First-principles data

Task: estimate the PET-OMat-S+D3(BJ) (machine-learned potential) result for chalcopyrite MgSiN2.
Answer: energy relative to the Pna21 structure 27.75 meV/atom